Computed values

Task: estimate the HSE06 on r²SCAN geometries result for an O atom (bonded to 2 In and 2 Zn; 3.68 Å from the defect) at an O vacancy holding two H (charge 0; as two H on metals; the missing O was bonded to 2 In and 1 Ga; nearest metals Ga at 1.9 Å, In at 2.0 Å, In at 2.5 Å, Zn at 3.1 Å and Ga at 3.4 Å) in a-InGaZnO4 model prepared by cooling at 3 K/ps (remark: such values missed their lab check; a learned potential made the glass).
Answer: quadrupole coupling C_Q of ¹⁷O -1.70 MHz